{"compound": "Cu_Ga-H complex near the a-SiO2/a-InGaZnO4 interface", "system": "d_int = 2.8 Å (in a-InGaZnO4, from interface #1)", "method": "TASK", "remark": "one site in one model; one charge is only metastable; the glass itself may hold the carrier; involves a charge at which the stack's own anions bond to each other; not checked against measurements", "transition level above valence band of amorphous InGaZnO4 (+2/+1) [eV]": -0.42, "transition level above valence band of amorphous InGaZnO4 (+2/0) [eV]": -0.07}